DFT results

formula & symmetry & functional & absorption threshold for vertical transitions at α = 1 μm⁻¹ [eV] & theoretical absorption edge offset above E$_{g}$ [eV] & absorption threshold for vertical transitions at α = 10 μm⁻¹ [eV] & direct absorption coefficient at 589 nm [per μm] & ideal PCE at 0.5 μm absorber thickness (direct transitions only) [%] \\
\hline
bismuth(III) bromide (BiBr$_{3}$) & C2/m & r²SCAN+rVV10 shifted to the HSE06 gap & 3.51 & 0.06 & 3.95 & 0.00 & 1.2 \\